Computed values

r2SCAN+rVV10 predicts that Pt$_{3}$CoO$_{8}$ in R$\bar{3}$m has a largest spin moment within a sphere of 0.71 μB.

r2SCAN meta-GGA gives Rh$_{4}$MgB$_{4}$ in P4$_{2}$/nmc a mean interband ε2 from 800 to 2500 nm of 29.

r2SCAN+rVV10 gives C$_{13}$H$_{16}$N$_{2}$S in P$\bar{1}$ a mean Bader basin volume (C) of 10.1 Å³, a mean Bader basin volume (H) of 6.6 Å³, a mean Bader basin volume (N) of 12.1 Å³ and a mean Bader basin volume (S) of 31.0 Å³.

r2SCAN meta-GGA predicts that Pd$_{5}$MgCeP$_{2}$ in P4/mmm has a width of hyperbolic range of 0.00 eV and a mean interband ε2 from 800 to 2500 nm of 40.